{"compound": "a-InGaZnO4", "system": "O atom (bonded to 1 Ga and 2 Zn; 2.82 Å from the defect) at an O vacancy (charge 0; the missing O was bonded to 1 In, 1 Ga and 1 Zn; nearest metals In at 1.4 Å, Ga at 1.6 Å, Zn at 2.3 Å, Zn at 2.8 Å and Zn at 3.0 Å)", "method": "DFT-r2SCAN", "remark": "not checked against measurements; a learned potential made the glass; with the core hole its sign may differ", "O 1s binding energy shift without final-state effects, relative to the O average in the defect-free film [eV]": 0.07, "O 1s binding energy shift without final-state effects, relative to the same atom in the absence of the defect [eV]": 0.06}
{"compound": "Ni(CH3N(CH2)CH2CH(CH3)O) adsorbed on Ni-terminated δ-Ni2Si(100) (axes b < a < c)", "method": "rev-vdW-DF2", "remark": "this method missed its lab check", "E_form (ref. Ni(s), CH4(g), NH3(g), H2O(g), H2(g)) [eV]": 3.58}
{"compound": "the gas-phase reaction GaMe2(NMe2) → GaMe(NMe2) + Me", "method": "a collision-limit estimate on r2SCAN-D4//PBE0-D3(BJ)", "remark": "not checked against measurements", "upper-bound log10 k(p→∞) at 200 °C, with k in s⁻¹": -14.2, "upper-bound log10 k(p→∞) at 300 °C, with k in s⁻¹": -8.5, "upper-bound log10 k(p→∞) at 400 °C, with k in s⁻¹": -4.5}
{"compound": "the gas-phase ion-pair formation e⁻ + SiH3(SiMe3) → SiH2(SiMe3)⁺ + H⁻ + e⁻", "method": "r2SCAN-D4//ωB97X-D3(BJ)", "remark": "not checked against measurements", "thermochemical threshold at 0 K [eV]": 10.12}